{"formula": "Sn3O4", "sg": "Pbam", "xc": "r2SCAN meta-GGA", "Sn RMS displacement per axis at 0 K [Å]": 0.037, "O RMS displacement per axis at 0 K [Å]": 0.058}
{"formula": "MgTiW(PO4)3", "sg": "No. 9", "xc": "r2SCAN+U", "Mg RMS displacement per axis at 0 K [Å]": 0.059, "Ti RMS displacement per axis at 0 K [Å]": 0.040, "W RMS displacement per axis at 0 K [Å]": 0.028, "P RMS displacement per axis at 0 K [Å]": 0.039, "O RMS displacement per axis at 0 K [Å]": 0.059}
{"formula": "MnIr3", "sg": "No. 221", "xc": "r2SCAN meta-GGA", "Mn RMS displacement per axis at 0 K [Å]": 0.038, "Ir RMS displacement per axis at 0 K [Å]": 0.027}
{"formula": "NaCl-type tin monoarsenide", "xc": "r2SCAN meta-GGA", "Sn RMS displacement per axis at 0 K [Å]": 0.041, "As RMS displacement per axis at 0 K [Å]": 0.044}
{"formula": "Ac2NI2Cl", "sg": "No. 72", "xc": "r2SCAN+rVV10", "Ac RMS displacement per axis at 0 K [Å]": 0.032, "N RMS displacement per axis at 0 K [Å]": 0.058, "I RMS displacement per axis at 0 K [Å]": 0.045, "Cl RMS displacement per axis at 0 K [Å]": 0.054}
{"formula": "Ca2GaRuO6", "sg": "No. 14", "xc": "r2SCAN meta-GGA", "Ca RMS displacement per axis at 0 K [Å]": 0.048, "Ga RMS displacement per axis at 0 K [Å]": 0.036, "Ru RMS displacement per axis at 0 K [Å]": 0.029, "O RMS displacement per axis at 0 K [Å]": 0.055}
{"formula": "BaSr(CO3)2", "sg": "No. 15", "xc": "r2SCAN meta-GGA", "Ba RMS displacement per axis at 0 K [Å]": 0.039, "Sr RMS displacement per axis at 0 K [Å]": 0.041, "C RMS displacement per axis at 0 K [Å]": 0.054, "O RMS displacement per axis at 0 K [Å]": 0.068}
{"formula": "ScZrV2O6", "sg": "No. 1", "xc": "r2SCAN+U", "Sc RMS displacement per axis at 0 K [Å]": 0.040, "Zr RMS displacement per axis at 0 K [Å]": 0.033, "V RMS displacement per axis at 0 K [Å]": 0.038, "O RMS displacement per axis at 0 K [Å]": 0.053}
{"formula": "Mg3WN4", "sg": "No. 31", "xc": "r2SCAN meta-GGA", "Mg RMS displacement per axis at 0 K [Å]": 0.050, "W RMS displacement per axis at 0 K [Å]": 0.026, "N RMS displacement per axis at 0 K [Å]": 0.052}
{"formula": "Gd3Cu3Sb4", "sg": "No. 220", "xc": "r2SCAN meta-GGA", "Gd RMS displacement per axis at 0 K [Å]": 0.036, "Cu RMS displacement per axis at 0 K [Å]": 0.045, "Sb RMS displacement per axis at 0 K [Å]": 0.035}
{"formula": "Cs3Rh2F9", "sg": "No. 194", "xc": "r2SCAN meta-GGA", "Cs RMS displacement per axis at 0 K [Å]": 0.050, "Rh RMS displacement per axis at 0 K [Å]": 0.042, "F RMS displacement per axis at 0 K [Å]": 0.070}
{"formula": "MnGaMoO6", "sg": "No. 102", "xc": "r2SCAN+U", "Mn RMS displacement per axis at 0 K [Å]": 0.034, "Ga RMS displacement per axis at 0 K [Å]": 0.036, "Mo RMS displacement per axis at 0 K [Å]": 0.030, "O RMS displacement per axis at 0 K [Å]": 0.051}
{"formula": "Al3Te3I", "sg": "No. 62", "xc": "r2SCAN+rVV10", "Al RMS displacement per axis at 0 K [Å]": 0.057, "Te RMS displacement per axis at 0 K [Å]": 0.043, "I RMS displacement per axis at 0 K [Å]": 0.050}
{"formula": "SrAuSi3", "sg": "No. 107", "xc": "r2SCAN meta-GGA", "Sr RMS displacement per axis at 0 K [Å]": 0.043, "Au RMS displacement per axis at 0 K [Å]": 0.033, "Si RMS displacement per axis at 0 K [Å]": 0.053}
{"formula": "Zn2SiTe4", "sg": "No. 121", "xc": "r2SCAN+rVV10", "Zn RMS displacement per axis at 0 K [Å]": 0.050, "Si RMS displacement per axis at 0 K [Å]": 0.051, "Te RMS displacement per axis at 0 K [Å]": 0.041}
{"formula": "SrNi2P2", "sg": "No. 139", "xc": "r2SCAN meta-GGA", "Sr RMS displacement per axis at 0 K [Å]": 0.043, "Ni RMS displacement per axis at 0 K [Å]": 0.047, "P RMS displacement per axis at 0 K [Å]": 0.051}